Simulation summary

Q: What does DFT (r2SCAN) give for the (110) surface of Rh5Pt3 (space group P4/mmm) (7.7 Å film)?
A: The surface energy is 2.4 J m⁻².

Q: What does DFT (r2SCAN) give for Al_Sn (site 4 of 6) in monoclinic ordered Sn0.5Ge0.25Si0.25 (space group Pm) (1 in 12)?
A: The a-axis lattice constant is 7.373 angstrom, the cell parameter along the b axis is 4.240 angstrom, the c-axis length is 10.55 angstrom, the average distance from the dopant site to its 4 nearest neighbors is 2.568 angstrom and the volumetric strain based on volume per atom is -1.762 %.

Task: estimate the DFT (r2SCAN) result for the cubic In-Sn compound In3Sn (111) surface (space group Pm-3m) (13.6 Å film).
Answer: work function Φ 4.0 eV

Q: What does DFT-PBEsol give for triclinic K9Ba9Sb8Te (space group P1) (middle pair)?
A: The pair binding energy (negative = bound) is 0.141 eV.

Task: estimate the hybrid DFT (HSE06) result for the tetragonal V-Ru-Fe compound V5Ru2Fe (100) surface (space group I4/mmm) (10.3 Å film).
Answer: work function Φ 4.8 eV

Task: estimate the DFT-PBEsol result for the orthorhombic SrSbO2Cl (100) surface (space group Cmcm) (8.5 Å film).
Answer: computed direct gap Eg,dir 1.791 eV

Q: What does BEEF-vdW give for the hexagonal Mg-Pd-Ga-Al compound Mg4Pd2GaAl (11-20) surface (space group P-6m2) (8.8 Å film) (remark: doubtful: it includes the strain energy of another functional's geometry)?
A: The surface energy is 1.1 J m⁻².

Task: estimate the DFT-PBEsol result for neutral He_i in cubic Zr-Au-Ga compound Zr6AuGa (space group Pm-3) (32-atom cell).
Answer: DOS near EF (about ±0.4 eV) 0.822 states/eV per atom

Q: What does SevenNet-l3i5 (machine-learned potential) give for the orthorhombic ErSeO3Cl (010) surface (space group Pnma) (6.9 Å film)?
A: The surface energy is 0.3 J m⁻².

Q: What does DFT-PBEsol give for rhombohedral CaZnCdTeO6 (space group R3)?
A: The me* is 0.30 m₀.

Q: What does r2SCAN+D4 give for monoclinic lithium zinc chloride LiZnCl3 (space group C2/m)?
A: The enthalpy of formation is -1.7 eV per atom.

Task: estimate the DFT (r2SCAN) result for neutral V_Ba in rhombohedral Ba-Cu compound BaCu (space group R-3m) (28-atom cell).
Answer: mean outward NN displacement Δr around the defect 0.016 angstrom and maximum displacement of a host atom from its unrelaxed position 0.063 angstrom

Task: estimate the WC result for Pd_Ni (site 1 of 2) in triclinic zirconium nickel phosphide Zr2Ni2P3 (space group P-1) (1 in 8).
Answer: DOS near EF (about ±0.4 eV) 0.454 states/eV per atom

Q: What does vdW-DF-C09 give for Na_Al (site 2 of 3) in orthorhombic Fe-Al compound FeAl6 (space group Cmcm) (1 in 24) (remark: doubtful: it includes the strain energy of another functional's geometry)?
A: The energy of substitution is 1.3 eV.

Q: What does DFT (r2SCAN) give for a slab cut parallel to the (110) plane of Sr-Pd-Ag compound Sr2PdAg (about 13 Å thick, with Cu for the outermost Ag)?
A: The work function Φ is 2.4 eV.

Task: estimate the DFT-PBEsol result for Al_Ga (site 1 of 3) in tetragonal La-Au-Zn-Ga compound La2Au3ZnGa4 (space group P-4m2) (1 in 16).
Answer: DOS near EF (about ±0.4 eV) 0.463 states/eV per atom